a-Nb2O5, reaction Nb-O + H2 → Nb-H + H-O of one molecule with one Nb-O bond, site selected as typical, Nb–O distance 1.86 Å, first shell of 6 O for the attacked Nb and 2 Nb for the leaving O, Nb–O–Nb = 145° by PBE0-D3(BJ) on r²SCAN+rVV10 geometries (remark: a learned potential made the glass; reducing the cations instead may be far more favourable; the attacked bond doesn't fully break) -> computed Γ-point band gap of the cell at the transition state 4.79 eV, computed supercell band gap at Γ in the product state 4.59 eV
amorphous InGaZnO_x (In/Ga/Zn molar ratio 1/3/6), O atom (bonded to 2 Ga and 1 Zn; 2.77 Å from the defect) at an O vacancy holding one H (charge -1; as H on metal; the missing O was bonded to 4 Zn; nearest metals Zn at 1.6 Å, Zn at 1.8 Å, Zn at 1.8 Å, Zn at 2.3 Å and Zn at 3.1 Å) by LAK on r²SCAN geometries (remark: such values missed their lab check; a learned potential made the glass; metals trap two of the electrons, and in HSE06 such forms are almost never as stable as charge +1) -> ¹⁷O quadrupolar coupling constant C_Q 5.03 MHz
HfZrO4 (Pc), W on Hf's site next to a vacancy of O, polar orthorhombic phase, Hf and Zr in alternate (001) planes, charge -1, spin 1/2, on the O site with 1 Hf and 2 Zr at a mean 2.11 Å, about C1 symmetry, nucleus: W with 5 O at 2.02 to 2.28 Å and 1 Zr at 2.81 Å, part of the defect and with the most spin by HSE06 (remark: this charge is never the stable one; the ground state is unsure) -> Voronoi atomic spin population ρ 0.838 electrons, atomic s spin population ρs (PAW sphere) 0.055 electrons, site-projected net spin of p character (PAW sphere) 0.001 electrons, d-orbital spin population in the atom's PAW sphere 0.741 electrons
NbN (P-6m2), Be migration by the interstitial mechanism by optB86b-vdW on r²SCAN geometries (remark: not checked against measurements) -> in-plane migration barrier, (001) plane 4.77 eV, upper bound on the migration barrier for three-dimensional diffusion 5.25 eV, highest saddle-point energy along the Be diffusion path relative to bulk Be 6.89 eV
amorphous In2O3, O atom (bonded to 3 In; 2.77 Å from the defect) at interstitial H (charge -1; as H on metal; nearest metals In at 1.9 Å, In at 2.1 Å, In at 2.9 Å, In at 3.3 Å and In at 3.4 Å) by r2SCAN (remark: not checked against measurements; a learned potential made the glass; usually not the lowest form at this charge; without the cell's charged background, about 0.2 eV higher per unit of positive charge; with the core hole its sign may differ) -> initial-state O 1s binding energy relative to the average for oxygen in the defect-free film -0.23 eV, initial-state ΔBE(O 1s) vs. the same atom without the defect -0.35 eV
aluminium nitride, S_N–Va_Al complex, charge -1, spin 1/2, about C1 symmetry, nucleus: N with 4 Al at 1.88 to 1.90 Å, 2.89 Å from the atom with the most spin, the lower in isotropic coupling's size of 2 such by r²SCAN on HSE06 geometries (remark: in a test radical the isotropic part was over 25% off the all-electron value) -> ¹⁴N Fermi contact hyperfine constant 4.38 MHz, nitrogen-14 anisotropic hyperfine parameter (A∥ − a)/2 2.04 MHz
ZrSiO4 (I41/amd), Y on Zr's site, net spin 1 μB at charge 0 and 0 μB at charge -1 by DD-r²SCAN -> generalised configuration coordinate offset ΔQ between the 0 and -1 charge states 2.97 amu^½ Å, largest atomic displacement between the 0 and -1 charge states 0.36 Å
IM2 in aqueous H3PO4/H3O⁺ cleavage of the Si–N bond of the silicon nitride model cluster Si(OH)F2–NHSiH3, 3 further explicit waters, etchant at 1 mol/L, its parts already together, associative path; at this point: adduct by B3LYP-D4/C-PCM -> length of the Si–N bond to the leaving group 1.937 Å
a-Ni48Al12C40, melt-quenched, static structure by PBEsol + Kubo-Greenwood (remark: the same calculation in r2SCAN missed its lab check on glasses; some light atoms bonded to each other; not fully relaxed; a learned potential made the glass) -> residual resistivity 230 μΩ·cm
gas-phase reaction WCl4(NMe2)2 → WCl3(NMe2)2 + Cl by a collision-limit estimate on CCSD(T)//PBE0-D3(BJ) (remark: not checked against measurements) -> upper bound on log10(k∞/s⁻¹) at 300 °C -5.7, upper bound on log10(k∞/s⁻¹) at 400 °C -2.3
niobium cluster containing 5 atoms on alpha-cristobalite SiO2(101), single silanol density 4.9 per nm², lowest-energy 2D structure, lying flat by r²SCAN+rVV10 (remark: may include a change of the surface itself; the flat form isn't level) -> shortest intracluster Nb–Nb distance 2.27 Å, distance to the nearest surface O atom 2.33 Å, net Bader charge of the cluster 1.34 e, ms of the cluster (Hirshfeld, net) 0.8 μB, adhesion energy of the cluster to the support, without cluster relaxation energy (positive = attractive) 3.23 eV
gaseous In(NH2), name: amidoindium by binary-encounter-Bethe (BEB) theory on Hartree-Fock orbitals with an ωB97M-V threshold (remark: not checked against measurements) -> total electron ionization cross section at 10 eV 0.547 Å², total electron ionization cross section at 12 eV 1.35 Å², total electron ionization cross section at 15 eV 2.37 Å², total electron ionization cross section at 20 eV 3.87 Å²
amorphous HfO2 with 6.7 OH per 100 Å², then with 5.0 OH per 100 Å² replaced by Cl, recoil ejection of HfCl from the surface, HfCl kicked collectively along the outward normal, 3 Hf–O + 2 Hf–Cl bonds to the surface, Hf depth 2.36 Å below the top atom, cell area 1.19 nm², 0 K by r²SCAN molecular dynamics (remark: not checked against measurements; may be off, as the trajectory didn't conserve energy well; a learned potential made the glass) -> estimated residual outward kinetic energy of HfClO(OH) after escape, for a recoil energy of 13.25 eV 0.42 eV
one adsorbed Ti atom on an Pd(111) substrate by PBEsol (remark: the same calculation in r2SCAN+rVV10 missed its lab check on metal adatoms) -> energy of adsorption from the free atom (negative for stable adsorption) -6.948 eV
gas-phase dissociative ionization e⁻ + NbCl5(NHMe2) → NbCl4(NHMe2) + Cl⁺ + 2 e⁻ by PBE0-D3(BJ)//ωB97X-D3(BJ) (remark: not checked against measurements) -> thermochemical threshold Eth(0 K) 15.85 eV
C (Fd-3m), La on C's site, neutral, 1 unpaired electron by PBEsol (partly with r²SCAN force constants) + T-matrix and Boltzmann transport (remark: the same calculation in r2SCAN missed its lab check; leaves out scattering by the defect's spin or reorientation; rough, as it's largely extrapolated to long waves; rough, as its electronic state depends on the k-points; the force constants are rough; sensitive to a small gap between the defect's levels) -> κL at 300 K with 1 × 10²¹ defects/cm³ 80.0 W/m-K
deposition of W(s) from WCl6(g) and 3/2 CH3OH(g), releasing 3/2 CO(g) and 6 HCl(g) by RPBE//rev-vdW-DF2 (remark: this method missed its lab check, putting depositions too far uphill) -> electronic contribution to the reaction energy 2.90 eV, ΔrG at 200 °C, pi = 1 bar for every gas -1.11 eV, ΔrG at 300 °C, pi = 1 bar for every gas -1.81 eV, ΔrG at 400 °C, pi = 1 bar for every gas -2.50 eV
near-interface O interstitial in the o-Hf0.5Zr0.5O2(100)/a-SiO2 stack, 0.8 Å past interface 2 into the amorphous SiO2, for q = +2 bound to 1 O + 1 Si, for q = -2 bound to 1 Hf + 2 Si by HSE06 (remark: one site in one model; includes a wider rearrangement of the stack; its rebonding leaves an atom further out short of a bond; this method missed its lab check; includes rebonding) -> mass-weighted structural difference between the equilibrium geometries in charge states +2 and +1 10.6 amu^½ Å
amorphous ternary oxide containing gallium and zinc in a mole ratio of 5 to 1, Ga atom (bonded to 5 O; 3.88 Å from the defect) at an O vacancy (charge +2; the missing O was bonded to 3 Ga; nearest metals Ga at 1.8 Å, Ga at 2.0 Å, Ga at 2.4 Å, Ga at 3.2 Å and Ga at 3.2 Å) by LAK on r²SCAN geometries (remark: such values missed their lab check; a learned potential made the glass) -> ⁷¹Ga C_Q -10.8 MHz
oxygen-vacancy–hydrogen complex near the interface of an amorphous ZrO2 film on amorphous Al2O3, 1.8 angstroms inside the ZrO2 (amorphous) from interface 1 by TASK (remark: one site in one model; shallow levels aren't counted; the passivant doesn't stay bonded at the defect; its depth differs with its charge) -> lowest-formation-energy charge state with the Fermi level at the valence band edge of amorphous ZrO2 3 e, most stable charge state when EF lies at the CBM of a-ZrO2 1 e
BSG (Si30B8O72, B:Si = 4:15), reaction B-O + H2 → B-H + H-O of one molecule with one B-O bond, one typical scissile bond of 1.37 Å, first coordination shell of the attacked B: 3 O, of the leaving O: 1 B and 1 Si subtending 118° by rev-vdW-DF2 on r²SCAN+rVV10 geometries (remark: not checked against measurements; the glass is a bond-switching model) -> reactant complex energy with respect to the isolated molecule and the empty glass 0.56 eV
amorphous InGaZnO_x (In/Ga/Zn molar ratio 1/4/1), O atom (of a hydroxyl; neighbours Ga at 1.93 Å (which has 4 O), In at 2.21 Å (5 O); H at 0.974 Å; 0.97 Å from the defect) at interstitial H (charge +1; as a hydroxyl; nearest metals Ga at 2.4 Å, Ga at 2.6 Å, In at 2.6 Å, Zn at 2.8 Å and In at 3.3 Å) by HSE06 ΔSCF on r²SCAN geometries (remark: a learned potential made the glass; includes a lasting rearrangement of the glass; without the cell's charged background, about 0.2 eV higher per unit of positive charge) -> O 1s core-level shift (CLS) from the mean O binding energy in the pristine film 1.66 eV
Ge in place of one Ti atom 4.6 Å below the Si/Ti-terminated C54-TiSi2(131) surface, axes a < b < c by rev-vdW-DF2 -> h_Ge above the clean-surface top atomic plane -4.51 Å, displacement Δr of Ge from its nominal lattice site 0.15 Å, Ge–Si nearest-neighbour distance 2.58 Å, Ge–Ti nearest-neighbour distance 3.13 Å, Ge Bader charge -0.10 e, largest atomic displacement in the host lattice 0.29 Å
BN (F-43m), C on B's site next to Si on B's site, in its lowest form at each charge by HSE06 (remark: the pair may not be bound; not checked against measurements) -> Ω_rel for q = +2 with EF at the valence-band maximum 5.9 Å^3, defect relaxation volume in charge state +2 at EF = E_CBM 7.0 Å^3, minimum dE_f/dε over defect orientations for biaxial tensile strain in the (001) plane, q = +2, EF at the VBM -244 meV/%, biaxial strain coefficient of the defect formation energy ((001) plane, tensile positive), highest value over all orientations, charge state +2, Fermi energy at the valence-band edge -228 meV/%, minimum ∂E_form/∂ε over orientations, uniaxial tension along [110] with lateral relaxation, charge state +2, Fermi level at Ev -127 meV/%, max ∂E_form/∂ε for [110] uniaxial stress, tension positive, maximum taken over orientations, charge state q = +2, εF = VBM -111 meV/%
Co(0001) (clean surface), ordered monolayer of the amine C10H6F17N (R-NH2 → RNH2*, R = 1H,1H,2H,2H-perfluorodecyl), 2.72 molecules per square nanometre, with 1 in the computational cell by rev-vdW-DF2 (remark: this kind of calculation missed its lab check; such changes were mostly too negative) -> work function shift ΔΦ on coating -1.12 eV
IrAl (CsCl prototype), Σ3 (111)[1-10] symmetric tilt grain boundary, Co on Al site, substituted for the most compressed Al atom, one solute atom per 0.62 nm² of grain boundary by r2SCAN (remark: not checked against measurements; the solute relaxes over 1 Å off that site) -> impurity segregation energy with respect to a substitutional lattice site in bulk IrAl (negative if bound) 0.63 eV
bare (110)-oriented Mo, band of the antisymmetric Ru-C stretch of CH2 bonded to C and Ru (2 modes per cell) at the reacting site after the step Ru(dmbd)(CO)3 → Ru(dmbd)(CO)2* + CO* (dmbd = 2,3-dimethylbutadiene), A_cell = 1.1 nm² by r²SCAN+rVV10 (remark: such values missed their lab check in r2SCAN+rVV10; the product may have lower forms) -> min. harmonic freq. in the band 337 1/cm, maximum harmonic wavenumber among the band's modes 347 1/cm
zirconium (P63/mmc), F bound to a monovacancy, equilibrium vacancies, 1 bar F2, compound formation excluded by RPBE on rescaled r²SCAN geometries (remark: not checked against measurements; beyond the dilute limit, so only a formal value) -> log₁₀ ceq (dissolved F atoms per host atom, T = 100 °C) 21.4, log₁₀ ceq (dissolved F atoms per host atom, T = 400 °C) 10.4, log₁₀ ceq (dissolved F atoms per host atom, T = 800 °C) 5.4
gas-phase ligand exchange Nb(N(CH3)2)5 + BH3 → NbH(N(CH3)2)4 + BH2N(CH3)2 by r²SCAN-D4//ωB97X-D3(BJ) (remark: not checked against measurements) -> 298 K enthalpy of the transition structure for elementary step 2 of 2 on the singlet PES relative to infinitely separated reactants -119.6 kJ/mol
bare InP(110), surface In atom (bonded to 3 P, and to F of the adsorbate; 0.3 Å below the adsorbate-free surface's top heavy atom) beside the adsorbed product of the step WF6 → WF5* + F*, coverage 0.68 per nm² by PBEsol ΔSCF on r²SCAN+rVV10 geometries (remark: its lab check passed, but had no case like this; its calibration, in a metal, may not carry over; the product may have lower forms) -> In 3d5/2 BE (vs. E_vac of the adsorbate-free surface, one-point calibration to experiment) 449.04 eV
cation-deficient wurtzite ZnO with 2.08% of cation sites vacant to compensate Al on 4.17% of cation sites, stress-free, one Zn45Al2O48 SQS, homogeneous ferroelectric reversal along the path through the layered-hexagonal nonpolar reference by r2SCAN (remark: the same calculation in r2SCAN+rVV10 missed its lab check; real films switch at far lower fields) -> theoretical intrinsic coercivity from the steepest slope of the polarization-reversal path, forward 17.5 MV/cm, Ec (intrinsic, max. path slope, backward) 18.6 MV/cm
amorphous In-Ga-Zn oxide (In:Ga:Zn = 1:3:2), O atom (of a hydroxyl; neighbours Ga at 1.88 Å (which has 4 O), In at 2.14 Å (5 O); H at 1.007 Å; 1.01 Å from the defect) at interstitial H (charge +1; as a hydroxyl; nearest metals Ga at 2.4 Å, In at 2.7 Å, In at 2.7 Å, Ga at 3.0 Å and Zn at 3.3 Å) by LAK with a full core hole on r²SCAN geometries (remark: such values missed their lab check; a learned potential made the glass) -> O K-edge XAS onset shift vs. the same atom in the defect-free structure 1.88 eV, O K-edge XANES centroid shift (same atom, with defect minus without) 1.17 eV